Relaxed structures from a DFT study of these cases:
- a Ge dangling bond (backed by two Si and one Ge) with added OH near the interface of SiO2 on relaxed Si0.5Ge0.5(001)
- a Ge dangling bond (backed by two Si and one Ge) near the interface of SiO2 on relaxed Si0.5Ge0.5(001)

They can include metastable forms and reference structures, such as a clean host or a free molecule. Learned potentials proposed many of the starting structures, and made any amorphous part.

A periodic cell (Ge47H4O73Si89, charge -1, net moment 1 μB), relaxed in r2SCAN:
213
Lattice="11.1006 0 0 0 11.1006 0 0.0499 0.6202 30.3851" pbc="T T T"
O 10.457 5.528 0.144
O 10.972 0.333 0.35
O 3.289 10.514 0.408
Ge 6.54 1.081 0.48
O 5.561 9.243 0.456
Ge 1.67 7.363 0.613
Si 1.007 1.424 0.787
Si 4.732 4.795 0.776
Si 6.65 6.31 0.809
Si 9.544 4.426 0.92
Si 9.894 10.304 0.867
Si 2.716 0.184 1.78
Si 5.932 8.328 1.779
Ge 5.738 2.938 1.907
Si 2.876 5.757 1.928
Si 8.199 0.249 2.043
Ge 0.051 8.583 2.001
Ge 11.026 3.008 2.101
Si 8.229 5.616 2.366
Ge 4.173 1.553 3.191
Si 1.482 4.364 3.328
Ge 4.259 7.216 3.261
Si 7.048 9.78 3.339
Ge 9.718 7.16 3.416
Si 1.505 9.901 3.353
Ge 9.627 1.564 3.471
Si 6.917 4.192 3.601
Ge 5.543 11.183 4.633
Ge 0.045 0.145 4.747
Si 2.821 2.936 4.676
Ge 0.054 5.7 4.74
Si 2.865 8.546 4.725
Ge 5.526 5.714 4.784
Si 8.374 8.524 4.821
Si 8.347 2.93 4.929
Ge 1.463 1.567 6.12
Si 4.12 4.316 6.129
Ge 1.477 7.121 6.11
Si 4.177 9.898 6.131
Ge 6.946 1.459 6.15
Si 9.745 4.347 6.179
Ge 6.994 7.097 6.164
Si 9.742 9.887 6.166
Ge 0.057 2.971 7.532
Ge 5.562 2.952 7.505
Si 2.776 5.677 7.518
Si 8.356 5.689 7.544
Ge 0.056 8.52 7.532
Ge 5.581 8.543 7.525
Si 2.809 11.242 7.516
Si 8.348 11.21 7.543
Ge 9.717 1.546 8.9
Ge 4.151 1.556 8.919
Si 1.434 4.334 8.929
Si 6.992 4.308 8.905
Ge 4.154 7.101 8.884
Ge 9.709 7.108 8.919
Si 1.459 9.885 8.924
Si 6.986 9.879 8.932
Si 2.801 2.979 10.298
Si 8.364 2.955 10.287
Ge 5.563 5.683 10.274
Ge 11.102 5.67 10.307
Si 2.809 8.502 10.298
Si 8.328 8.516 10.295
Ge 0.035 11.242 10.31
Ge 5.585 11.256 10.313
Ge 1.451 1.588 11.707
Ge 7.011 1.58 11.709
Si 4.152 4.338 11.678
Si 9.694 4.304 11.699
Ge 1.435 7.071 11.678
Ge 6.963 7.1 11.681
Si 4.174 9.874 11.672
Si 9.687 9.873 11.656
Si 8.31 5.666 13.047
Ge 11.07 8.476 13.003
Si 2.841 11.254 13.042
Ge 0.028 2.998 13.124
Ge 5.6 3.046 13.071
Si 2.768 5.64 13.09
Ge 5.54 8.503 13.091
Si 8.369 11.238 13.072
Si 1.384 9.88 14.283
Ge 4.252 1.578 14.431
Ge 9.704 7.004 14.425
Si 7.023 9.842 14.424
Ge 9.7 1.574 14.486
Si 6.929 4.444 14.527
Ge 4.062 7.091 14.468
Si 1.445 4.316 14.576
Si 2.616 8.517 15.739
Si 8.31 3.027 15.817
Si 8.379 8.463 15.782
Ge 0.071 11.211 15.786
Ge 5.703 11.234 15.819
Si 2.811 2.858 15.902
Ge 0.047 5.742 15.979
Ge 5.49 5.837 15.962
Ge 3.739 10.251 16.875
Si 1.997 0.839 16.983
Si 10.18 9.409 16.976
Si 0.827 7.758 17.108
Si 7.11 1.557 17.162
Si 4.188 4.267 17.248
Ge 9.801 4.162 17.335
Si 6.923 7.319 17.253
H 10.784 3.096 17.84
O 8.321 0.92 18.107
O 7.594 6.197 18.217
O 6.341 8.464 18.297
H 3.924 9.879 18.339
Si 5.469 2.646 18.401
O 3.217 5.063 18.364
O 9.787 9.853 18.523
O 1.812 0.727 18.647
O 4.299 1.58 18.849
O 1.054 7.662 18.762
Si 8.775 5.481 19.048
Si 8.879 10.994 19.223
O 0.818 5.199 19.546
Si 2.855 1.553 19.573
O 2.157 2.994 19.632
Si 2.297 4.575 19.61
O 9.797 6.647 19.557
O 6.189 3.125 19.775
Si 0.29 6.707 19.822
Si 6.516 9.071 19.789
O 7.566 10.291 19.871
O 9.794 0.672 20.332
O 5.077 9.603 20.345
O 8.088 4.821 20.369
Si 6.649 4.238 20.832
O 7.01 7.911 20.829
O 5.494 5.372 20.868
O 2.912 4.989 21.037
O 3.127 1.027 21.062
O 3.824 7.408 21.085
O 0.578 7.161 21.34
Si 4.13 5.889 21.55
Si 4.28 8.883 21.568
Si 10.373 11.403 21.809
O 9.85 9.9 22.046
O 0.878 11.378 22.024
O 3.002 9.726 22.053
O 6.807 3.498 22.243
Si 2.474 11.252 22.242
Si 6.792 7.876 22.437
O 5.386 8.647 22.755
O 9.766 1.298 22.915
Si 0.459 6.904 22.928
O 6.786 6.368 22.999
O 4.152 5.764 23.162
O 7.98 8.572 23.218
O 10.895 5.473 23.273
Si 9.47 9.095 23.382
O 1.907 7.006 23.613
O 10.606 7.996 23.621
O 2.99 0.657 23.688
Si 6.458 3.041 23.744
O 5.042 2.282 23.81
O 7.555 1.959 24.208
Si 9.165 1.97 24.254
O 9.673 3.478 24.279
Si 3.136 6.258 24.327
Si 7.079 5.875 24.522
Si 10.023 5.005 24.557
Si 4.002 1.425 24.7
O 6.487 4.374 24.676
O 8.673 5.873 24.72
O 9.358 10.018 24.666
O 2.675 4.977 25.173
O 3.848 7.315 25.305
O 9.616 1.255 25.629
O 3.142 2.459 25.576
O 6.427 6.928 25.566
O 4.773 11.544 25.743
O 10.862 5.16 25.918
O 0.485 10.641 25.913
Si 9.976 10.805 25.897
Si 3.139 3.902 26.28
Si 5.109 7.552 26.282
O 5.174 9.126 26.612
O 4.559 4.298 26.935
O 2.809 10.386 26.97
Si 4.421 10.523 26.965
O 9.385 10.196 27.268
Si 1.338 10.941 27.261
O 2.119 3.864 27.498
Si 10.605 5.1 27.514
O 1.238 1.417 27.556
O 4.921 6.779 27.701
O 9.104 5.625 27.832
O 10.774 3.571 28.064
Si 5.137 5.208 28.14
O 6.694 4.8 28.234
O 0.595 6.081 28.212
Si 1.124 2.857 28.255
O 0.614 10.182 28.493
O 4.844 10.999 28.47
Si 10.155 9.699 28.611
O 10.232 8.109 28.796
Si 7.971 5.452 28.978
H 4.144 8.211 29.002
O 3.62 8.917 29.408
Si 0.199 7.06 29.458
O 4.412 5.04 29.568
O 7.436 6.838 29.674
O 1.577 2.753 29.79
O 9.348 10.323 29.848
H 7.617 2.322 29.872
Si 4.387 10.295 29.893
O 8.586 4.481 30.127

A periodic cell (Ge47H4O73Si89, charge -1, net moment 1 μB), relaxed in r2SCAN:
213
Lattice="11.1006 0 0 0 11.1006 0 0.0499 0.6202 30.3851" pbc="T T T"
O 10.379 5.547 0.109
O 10.965 0.355 0.338
O 5.515 9.265 0.43
Ge 6.659 1.198 0.54
Ge 1.623 7.232 0.53
O 3.575 11.005 0.455
Si 4.686 4.789 0.726
Si 0.968 1.473 0.818
Si 6.599 6.311 0.754
Si 9.927 10.28 0.837
Si 9.497 4.448 0.926
Si 5.863 8.323 1.726
Si 2.73 0.331 1.833
Ge 5.626 2.946 1.942
Si 2.85 5.711 1.928
Ge 0.088 8.569 1.959
Si 8.228 0.17 2.067
Ge 10.969 3.04 2.118
Si 8.181 5.66 2.341
Ge 4.227 7.204 3.235
Ge 4.128 1.595 3.315
Si 1.446 4.372 3.346
Si 6.986 9.741 3.331
Si 1.544 9.902 3.304
Ge 9.719 7.179 3.386
Ge 9.594 1.574 3.479
Si 6.93 4.178 3.575
Ge 0.041 0.123 4.706
Si 2.782 2.99 4.733
Ge 0.027 5.718 4.746
Si 2.854 8.541 4.71
Ge 5.533 11.179 4.663
Ge 5.498 5.686 4.75
Si 8.365 8.528 4.799
Si 8.32 2.923 4.94
Ge 1.43 1.561 6.117
Ge 1.463 7.134 6.112
Ge 6.983 7.08 6.13
Si 4.152 9.884 6.134
Ge 6.931 1.46 6.175
Si 4.101 4.341 6.159
Si 9.722 4.349 6.178
Si 9.727 9.889 6.152
Ge 0.031 2.974 7.529
Ge 5.54 2.959 7.514
Si 2.758 5.694 7.524
Si 8.337 5.684 7.531
Ge 0.035 8.528 7.526
Ge 5.572 8.53 7.505
Si 2.785 11.236 7.502
Si 8.347 11.209 7.536
Ge 4.125 1.549 8.914
Ge 9.699 1.547 8.905
Si 1.428 4.331 8.92
Si 6.985 4.309 8.905
Ge 4.14 7.108 8.889
Ge 9.69 7.105 8.91
Si 1.446 9.884 8.92
Si 6.983 9.87 8.914
Si 2.787 2.985 10.285
Si 8.35 2.959 10.278
Ge 5.551 5.677 10.264
Ge 11.091 5.662 10.29
Si 2.797 8.513 10.288
Si 8.319 8.516 10.279
Ge 0.027 11.239 10.302
Ge 5.577 11.242 10.288
Si 9.676 9.87 11.643
Ge 1.449 1.585 11.697
Ge 7.002 1.572 11.694
Si 4.138 4.335 11.669
Si 9.684 4.301 11.689
Ge 1.431 7.066 11.665
Ge 6.959 7.096 11.668
Si 4.165 9.874 11.662
Si 8.304 5.66 13.026
Ge 11.062 8.475 12.985
Si 2.838 11.251 13.025
Ge 0.026 2.998 13.108
Ge 5.595 3.048 13.054
Si 2.764 5.633 13.078
Ge 5.535 8.502 13.076
Si 8.361 11.229 13.053
Si 1.382 9.875 14.264
Ge 4.247 1.579 14.419
Ge 9.696 6.996 14.408
Si 7.017 9.838 14.414
Ge 9.696 1.569 14.467
Si 6.931 4.443 14.512
Ge 4.064 7.083 14.46
Si 1.447 4.31 14.566
Si 2.614 8.514 15.721
Si 8.311 3.027 15.799
Si 8.374 8.455 15.768
Ge 0.073 11.208 15.768
Ge 5.703 11.236 15.808
Si 2.815 2.861 15.899
Ge 0.044 5.735 15.959
Ge 5.503 5.832 15.958
Si 10.183 9.397 16.946
Ge 3.737 10.248 16.861
Si 1.997 0.838 16.974
Si 7.121 1.556 17.149
Si 0.826 7.748 17.087
Si 4.212 4.256 17.244
Ge 9.806 4.154 17.32
Si 6.94 7.309 17.265
H 10.792 3.089 17.822
O 8.35 0.917 18.076
O 7.616 6.199 18.243
O 6.363 8.452 18.318
H 3.922 9.864 18.324
Si 5.485 2.629 18.407
O 3.269 5.063 18.38
O 9.782 9.825 18.498
O 1.814 0.734 18.642
O 1.045 7.649 18.744
O 4.317 1.549 18.832
Si 8.788 5.452 19.06
Si 8.897 10.987 19.188
O 0.861 5.183 19.541
Si 2.876 1.541 19.561
O 2.209 2.993 19.644
Si 2.345 4.573 19.618
O 9.818 6.598 19.606
O 6.156 3.099 19.815
Si 0.317 6.683 19.817
Si 6.537 9.085 19.796
O 7.578 10.316 19.859
O 9.837 0.652 20.288
O 5.094 9.612 20.349
O 8.097 4.767 20.373
Si 6.659 4.204 20.86
O 5.536 5.368 20.918
O 7.05 7.961 20.87
O 3.142 1.012 21.054
O 2.948 4.995 21.052
O 3.87 7.41 21.107
O 0.653 7.139 21.33
Si 4.165 5.891 21.575
Si 4.3 8.896 21.574
Si 10.39 11.382 21.769
O 3.001 9.718 22.045
O 9.897 9.864 21.999
O 0.888 11.396 22.05
Si 2.489 11.248 22.237
O 6.808 3.47 22.284
Si 6.817 7.945 22.474
O 5.4 8.701 22.774
O 9.705 1.254 22.852
Si 0.516 6.891 22.914
O 6.816 6.435 23.034
O 4.173 5.778 23.192
O 10.989 5.447 23.276
O 7.985 8.674 23.274
Si 9.52 9.095 23.356
O 1.94 7.053 23.646
O 10.593 7.936 23.574
O 3.028 0.641 23.682
Si 6.484 3.048 23.803
O 5.076 2.279 23.93
O 9.671 3.478 24.139
Si 9.194 1.963 24.203
O 7.584 1.966 24.284
Si 3.182 6.318 24.358
Si 10.05 4.977 24.505
Si 7.121 5.915 24.542
O 9.571 10.027 24.64
Si 3.978 1.417 24.743
O 6.525 4.411 24.698
O 8.724 5.88 24.695
O 2.717 5.058 25.239
O 3.921 7.396 25.3
O 3.051 2.472 25.532
O 9.774 1.284 25.556
O 6.495 6.974 25.603
O 4.664 11.53 25.844
O 10.843 5.029 25.902
Si 10.135 10.843 25.871
O 0.642 10.658 26.001
Si 3.116 3.895 26.277
Si 5.158 7.569 26.332
O 5.23 9.131 26.766
O 4.557 4.165 26.95
Si 4.492 10.536 27.13
O 9.467 10.275 27.231
O 2.893 10.306 27.331
Si 1.416 10.92 27.403
O 2.093 3.869 27.499
Si 10.561 5.007 27.487
O 1.327 1.389 27.699
O 4.931 6.676 27.658
O 9.06 5.524 27.815
O 10.759 3.499 28.084
Si 5.118 5.13 28.12
O 0.522 6.032 28.164
Si 1.142 2.864 28.306
O 6.665 4.691 28.269
O 5.018 11.151 28.544
Si 10.143 9.699 28.588
O 0.622 10.137 28.581
O 10.171 8.099 28.711
Si 7.938 5.381 28.976
Si 0.114 7.028 29.38
O 4.372 4.967 29.545
H 2.619 9.418 29.533
O 7.417 6.785 29.639
H 7.457 2.323 29.7
O 9.332 10.323 29.824
O 1.569 2.839 29.851
O 8.553 4.43 30.151
O 2.99 8.857 30.223
Si 5.088 11.297 30.193

A periodic cell (Ge47H4O73Si89, charge -2), relaxed in r2SCAN:
213
Lattice="11.1006 0 0 0 11.1006 0 0.0499 0.6202 30.3851" pbc="T T T"
O 10.38 5.538 0.114
H 3.673 8.359 0.063
O 10.943 0.372 0.33
Ge 1.655 7.249 0.486
O 5.321 9.201 0.467
O 3.537 11.037 0.455
Ge 6.647 1.162 0.558
Si 4.684 4.782 0.74
Si 0.946 1.482 0.828
Si 6.597 6.305 0.766
Si 9.928 10.279 0.84
Si 9.492 4.449 0.94
Si 5.859 8.309 1.765
Si 2.707 0.349 1.851
Si 2.845 5.712 1.923
Ge 0.116 8.58 1.942
Ge 5.624 2.937 1.951
Si 8.233 0.16 2.078
Ge 10.96 3.045 2.136
Si 8.18 5.665 2.354
Ge 4.118 1.601 3.33
Ge 4.228 7.182 3.26
Si 6.985 9.744 3.34
Si 1.551 9.902 3.314
Si 1.449 4.375 3.353
Ge 9.733 7.187 3.38
Ge 9.591 1.57 3.496
Si 6.938 4.168 3.582
Ge 0.039 0.112 4.713
Si 2.774 2.996 4.74
Ge 0.027 5.72 4.75
Si 2.856 8.541 4.713
Ge 5.525 11.175 4.667
Ge 5.499 5.659 4.762
Si 8.368 8.52 4.795
Si 8.319 2.919 4.948
Ge 1.427 1.56 6.124
Ge 1.466 7.136 6.119
Ge 6.985 7.072 6.132
Si 4.146 9.881 6.142
Ge 6.93 1.455 6.182
Si 4.089 4.332 6.176
Si 9.717 4.349 6.183
Si 9.718 9.883 6.159
Ge 0.025 2.976 7.529
Ge 5.535 2.955 7.52
Si 2.753 5.689 7.526
Si 8.335 5.675 7.532
Ge 0.028 8.527 7.528
Ge 5.569 8.53 7.503
Si 2.78 11.227 7.501
Si 8.342 11.203 7.538
Ge 4.117 1.542 8.918
Ge 9.691 1.545 8.906
Si 1.429 4.326 8.921
Si 6.986 4.303 8.907
Ge 4.133 7.107 8.889
Ge 9.684 7.099 8.914
Si 1.446 9.879 8.921
Si 6.982 9.866 8.916
Si 2.783 2.985 10.282
Si 8.345 2.957 10.276
Ge 5.546 5.667 10.258
Ge 11.088 5.652 10.289
Si 2.794 8.512 10.285
Si 8.316 8.513 10.275
Ge 0.025 11.233 10.296
Ge 5.574 11.231 10.284
Si 9.672 9.866 11.64
Ge 1.45 1.578 11.692
Ge 6.999 1.565 11.692
Si 4.13 4.33 11.668
Si 9.675 4.296 11.688
Ge 1.43 7.06 11.664
Ge 6.958 7.087 11.663
Si 4.16 9.868 11.66
Ge 5.594 3.05 13.047
Si 8.299 5.653 13.021
Ge 11.057 8.472 12.977
Si 2.833 11.242 13.015
Si 8.357 11.221 13.046
Ge 0.025 2.995 13.101
Si 2.76 5.622 13.073
Ge 5.533 8.498 13.069
Si 1.379 9.869 14.258
Ge 4.242 1.576 14.412
Ge 9.691 6.993 14.404
Si 7.015 9.833 14.411
Ge 9.693 1.563 14.461
Si 6.928 4.44 14.513
Ge 4.058 7.078 14.454
Si 1.447 4.301 14.563
Si 2.609 8.511 15.716
Si 8.306 3.021 15.793
Si 8.372 8.452 15.765
Ge 0.074 11.203 15.762
Ge 5.703 11.234 15.801
Si 2.812 2.857 15.896
Ge 0.043 5.731 15.951
Ge 5.498 5.827 15.953
Si 10.183 9.393 16.942
Ge 3.736 10.244 16.854
Si 1.997 0.833 16.971
Si 7.118 1.549 17.145
Si 0.823 7.741 17.084
Si 4.208 4.25 17.237
Ge 9.802 4.149 17.31
Si 6.936 7.305 17.256
H 10.786 3.088 17.829
O 8.343 0.923 18.093
O 7.609 6.2 18.247
O 6.361 8.448 18.317
H 3.919 9.858 18.318
Si 5.481 2.626 18.396
O 3.267 5.051 18.385
O 9.785 9.828 18.497
O 1.814 0.727 18.645
O 1.043 7.639 18.747
O 4.317 1.547 18.839
Si 8.784 5.445 19.052
Si 8.898 10.984 19.191
O 0.856 5.172 19.548
Si 2.876 1.532 19.562
Si 2.341 4.563 19.619
O 9.813 6.589 19.607
O 2.204 2.983 19.661
O 6.152 3.096 19.808
Si 0.312 6.673 19.816
Si 6.539 9.078 19.793
O 7.584 10.304 19.867
O 9.836 0.644 20.3
O 8.093 4.764 20.371
O 5.097 9.607 20.353
Si 6.653 4.2 20.851
O 5.53 5.365 20.914
O 7.046 7.949 20.867
O 3.142 1.002 21.058
O 2.941 4.99 21.055
O 3.866 7.405 21.107
O 0.641 7.127 21.334
Si 4.16 5.885 21.574
Si 4.301 8.889 21.574
Si 10.392 11.376 21.779
O 3.003 9.709 22.049
O 9.901 9.858 22.012
O 0.891 11.389 22.06
Si 2.493 11.24 22.244
O 6.795 3.467 22.278
Si 6.816 7.931 22.471
O 5.4 8.688 22.775
O 9.715 1.25 22.867
Si 0.505 6.876 22.918
O 6.814 6.422 23.033
O 4.172 5.773 23.191
O 10.968 5.436 23.278
O 7.986 8.656 23.27
Si 9.518 9.086 23.366
O 1.93 7.024 23.65
O 10.594 7.929 23.584
O 3.037 0.624 23.691
Si 6.473 3.041 23.795
O 5.063 2.277 23.929
Si 9.18 1.951 24.213
O 9.652 3.469 24.16
O 7.569 1.952 24.266
Si 3.177 6.295 24.361
Si 10.037 4.97 24.517
Si 7.111 5.907 24.544
O 9.551 10.018 24.649
O 6.52 4.401 24.696
O 8.713 5.875 24.705
Si 3.987 1.398 24.756
O 2.722 5.024 25.232
O 3.905 7.373 25.31
O 9.731 1.272 25.575
O 3.056 2.444 25.552
O 6.479 6.965 25.599
O 4.701 11.523 25.849
O 10.837 5.027 25.908
Si 10.102 10.831 25.892
O 0.606 10.663 26.019
Si 3.116 3.873 26.287
Si 5.144 7.556 26.34
O 5.216 9.116 26.77
O 4.555 4.151 26.96
Si 4.473 10.522 27.131
O 9.422 10.249 27.24
O 2.875 10.318 27.246
Si 1.401 10.904 27.42
O 2.087 3.858 27.503
Si 10.556 5.002 27.496
O 1.325 1.377 27.72
O 4.932 6.66 27.665
O 9.052 5.512 27.82
O 10.755 3.491 28.083
Si 5.116 5.116 28.133
O 0.514 6.029 28.168
Si 1.136 2.853 28.316
O 6.664 4.677 28.278
Si 10.119 9.687 28.596
O 0.584 10.136 28.58
O 4.988 11.124 28.558
O 10.152 8.086 28.723
Si 7.935 5.369 28.988
Si 0.112 7.027 29.388
O 4.372 4.954 29.555
O 7.412 6.774 29.645
H 7.415 2.272 29.691
O 9.313 10.315 29.836
O 1.557 2.849 29.862
O 2.919 8.805 29.944
O 8.551 4.421 30.162
Si 5.043 11.287 30.207

A periodic cell (Ge47H4O73Si89, charge -2), relaxed in r2SCAN:
213
Lattice="11.1006 0 0 0 11.1006 0 0.0499 0.6202 30.3851" pbc="T T T"
O 10.36 5.542 0.111
O 10.955 0.348 0.343
O 5.503 9.255 0.436
O 3.559 10.994 0.453
Ge 6.647 1.192 0.556
Ge 1.615 7.231 0.556
Si 4.68 4.784 0.742
Si 0.959 1.464 0.828
Si 6.589 6.305 0.768
Si 9.487 4.442 0.94
Si 9.917 10.274 0.855
Si 5.853 8.316 1.739
Si 2.722 0.323 1.842
Si 2.846 5.703 1.94
Ge 5.617 2.944 1.957
Ge 0.076 8.566 1.978
Si 8.218 0.163 2.078
Ge 10.963 3.034 2.127
Si 8.171 5.655 2.353
Ge 4.223 7.197 3.249
Ge 4.117 1.589 3.326
Si 6.979 9.732 3.341
Si 1.542 9.896 3.316
Si 1.442 4.365 3.355
Ge 9.708 7.172 3.406
Ge 9.587 1.567 3.492
Si 6.926 4.171 3.589
Ge 0.036 0.113 4.714
Si 2.772 2.986 4.738
Si 2.848 8.538 4.716
Ge 5.525 11.168 4.668
Ge 0.021 5.709 4.756
Ge 5.491 5.673 4.759
Si 8.354 8.522 4.81
Si 8.313 2.916 4.946
Ge 1.423 1.556 6.127
Ge 1.46 7.13 6.12
Ge 6.974 7.071 6.142
Si 4.142 9.878 6.142
Ge 6.926 1.451 6.182
Si 4.087 4.332 6.168
Si 9.711 4.341 6.188
Si 9.717 9.882 6.162
Ge 0.021 2.971 7.533
Ge 5.533 2.954 7.516
Si 2.749 5.684 7.524
Si 8.331 5.672 7.535
Ge 0.027 8.524 7.53
Ge 5.561 8.529 7.51
Si 2.777 11.225 7.504
Si 8.339 11.201 7.539
Ge 4.115 1.542 8.917
Ge 9.686 1.542 8.91
Si 1.425 4.324 8.923
Si 6.982 4.3 8.908
Ge 4.126 7.102 8.892
Ge 9.681 7.097 8.915
Si 1.442 9.877 8.924
Si 6.978 9.865 8.917
Si 2.78 2.984 10.282
Si 8.341 2.956 10.277
Ge 5.542 5.665 10.258
Ge 11.085 5.652 10.29
Si 2.79 8.51 10.287
Si 8.312 8.512 10.276
Ge 0.021 11.23 10.298
Ge 5.573 11.232 10.285
Si 9.669 9.864 11.641
Ge 1.447 1.575 11.692
Ge 6.996 1.564 11.694
Si 4.127 4.329 11.669
Si 9.672 4.295 11.689
Ge 1.427 7.06 11.666
Ge 6.954 7.085 11.663
Si 4.157 9.868 11.658
Ge 5.591 3.05 13.049
Si 8.295 5.652 13.02
Ge 11.054 8.471 12.979
Si 2.83 11.241 13.014
Si 8.354 11.22 13.046
Ge 0.024 2.995 13.1
Si 2.758 5.621 13.073
Ge 5.531 8.499 13.068
Si 1.377 9.869 14.257
Ge 4.238 1.576 14.412
Ge 9.686 6.992 14.404
Si 7.012 9.833 14.411
Ge 9.691 1.563 14.46
Si 6.926 4.441 14.513
Ge 4.056 7.079 14.454
Si 1.445 4.301 14.563
Si 2.607 8.511 15.715
Si 8.304 3.022 15.791
Si 8.369 8.452 15.765
Ge 0.071 11.204 15.76
Ge 5.7 11.235 15.801
Si 2.81 2.859 15.897
Ge 0.041 5.731 15.948
Ge 5.496 5.828 15.953
Si 10.182 9.393 16.939
Ge 3.733 10.245 16.855
Si 1.994 0.834 16.969
Si 7.117 1.55 17.142
Si 0.82 7.741 17.081
Si 4.207 4.251 17.238
Ge 9.802 4.149 17.307
Si 6.934 7.305 17.256
H 10.786 3.089 17.828
O 8.342 0.922 18.089
O 7.608 6.202 18.248
O 6.359 8.448 18.32
H 3.913 9.858 18.319
Si 5.481 2.626 18.395
O 3.269 5.053 18.389
O 9.784 9.826 18.496
O 1.809 0.73 18.643
O 1.04 7.638 18.744
O 4.315 1.546 18.834
Si 8.784 5.443 19.048
Si 8.897 10.983 19.186
Si 2.875 1.533 19.558
Si 2.343 4.564 19.622
O 0.858 5.172 19.553
O 9.812 6.586 19.61
O 2.206 2.984 19.666
O 6.146 3.089 19.814
Si 0.311 6.673 19.814
Si 6.539 9.079 19.794
O 7.585 10.304 19.867
O 9.836 0.645 20.295
O 8.093 4.758 20.366
O 5.099 9.608 20.356
Si 6.656 4.194 20.851
O 5.534 5.36 20.922
O 7.047 7.951 20.87
O 3.144 0.998 21.052
O 2.943 4.991 21.059
O 3.872 7.404 21.112
O 0.642 7.135 21.331
Si 4.163 5.883 21.577
Si 4.304 8.889 21.577
Si 10.392 11.378 21.772
O 9.894 9.864 22.013
O 3.005 9.708 22.054
O 0.891 11.385 22.055
Si 2.492 11.24 22.238
O 6.808 3.463 22.28
Si 6.817 7.932 22.472
O 5.402 8.691 22.779
O 9.719 1.257 22.86
Si 0.51 6.885 22.914
O 6.813 6.423 23.035
O 4.173 5.772 23.195
O 10.975 5.446 23.28
O 7.988 8.654 23.274
Si 9.518 9.089 23.365
O 1.936 7.036 23.645
O 10.6 7.938 23.585
O 3.03 0.634 23.684
Si 6.484 3.04 23.797
O 5.078 2.269 23.926
Si 9.197 1.958 24.21
O 9.671 3.475 24.161
O 7.585 1.958 24.278
Si 3.179 6.305 24.359
Si 10.044 4.978 24.517
Si 7.113 5.907 24.545
Si 3.984 1.407 24.746
O 6.523 4.4 24.697
O 8.716 5.876 24.703
O 9.548 10.017 24.652
O 2.716 5.041 25.238
O 3.91 7.384 25.307
O 3.06 2.461 25.538
O 9.766 1.275 25.564
O 6.482 6.964 25.603
O 4.676 11.522 25.844
O 10.84 5.042 25.911
Si 10.122 10.832 25.881
O 0.629 10.641 25.999
Si 3.117 3.885 26.284
Si 5.148 7.56 26.338
O 5.221 9.122 26.765
O 4.555 4.162 26.957
Si 4.489 10.53 27.134
O 9.461 10.269 27.245
O 2.887 10.313 27.31
Si 1.408 10.916 27.397
O 2.088 3.858 27.501
Si 10.557 5.01 27.498
O 1.309 1.387 27.679
O 4.924 6.669 27.664
O 9.054 5.523 27.822
O 10.752 3.496 28.079
Si 5.115 5.124 28.134
O 0.522 6.025 28.179
Si 1.131 2.855 28.306
O 6.664 4.689 28.269
O 5.009 11.142 28.549
Si 10.143 9.693 28.601
O 0.622 10.14 28.583
O 10.179 8.094 28.709
Si 7.934 5.377 28.988
Si 0.115 7.024 29.398
O 4.371 4.958 29.554
O 7.408 6.779 29.646
H 2.562 9.511 29.644
H 7.438 2.309 29.707
O 1.558 2.819 29.848
O 9.331 10.312 29.836
O 8.548 4.422 30.157
O 2.968 8.862 30.227
Si 5.079 11.289 30.204
